1. single In adatom on α-cristobalite SiO2(101) with 2.4 OSiMe3 and 2.4 OH per nm², not reacted with the substrate: rev-vdW-DF2 (remark: the same calculation in r2SCAN+rVV10 missed its lab check; an atom lies within the surface) binding energy against the free atom (positive if bound) 0.56 eV
2. isolated Zn adatom on the bare ZrN(100) surface, not reacted with the substrate: DFT-PBEsol (remark: the same calculation in r2SCAN+rVV10 missed its lab check) binding energy against the free atom (positive if bound) 0.70 eV
3. single Sb adatom on 4H-SiC(0001), with one H on each top Si atom, not reacted with the substrate: r²SCAN+rVV10 (remark: this method missed its lab check; rests on an intact structure that is metastable against reacting with the surface) binding energy against the free atom (positive if bound) 0.14 eV
4. a single Zn adatom on Ir(111), unreacted with the surface: r²SCAN+rVV10 (remark: this method missed its lab check) binding energy against the free atom (positive if bound) 2.07 eV
5. adsorbed Mg monomer on ML 1T-PtSe2, not reacted with the substrate: rev-vdW-DF2 (remark: the same calculation in r2SCAN+rVV10 missed its lab check) binding energy against the free atom (positive if bound) 0.81 eV
6. Ta adatom on Pt(111), not reacted with the substrate: DFT-PBEsol (remark: the same calculation in r2SCAN+rVV10 missed its lab check) binding energy against the free atom (positive if bound) 8.72 eV
7. single Pt adatom on bare rutile TiO2(110), not reacted with the substrate: DFT-PBEsol (remark: the same calculation in r2SCAN+rVV10 missed its lab check; the program warned about an electronic state; depends on the slab's thickness) binding energy against the free atom (positive if bound) 2.71 eV
8. single indium adatom on bare WC(0001) ending in W, not reacted with the substrate: RPBE (remark: the same calculation in r2SCAN+rVV10 missed its lab check) binding energy against the free atom (positive if bound) 2.30 eV
9. single In adatom on TiN(111) with 1 ML of F occupying the sites of the next N layer, not reacted with the substrate: r²SCAN+rVV10 (remark: this method missed its lab check; an idealized termination) binding energy against the free atom (positive if bound) 0.91 eV
10. lone magnesium adatom on the bare (-111) facet of monoclinic-phase HfO2, not reacted with the substrate: HSE06+D3(BJ)//r²SCAN+rVV10 (remark: the same calculation in r2SCAN+rVV10 missed its lab check; rests on an intact structure that is metastable against reacting with the surface) binding energy against the free atom (positive if bound) 0.98 eV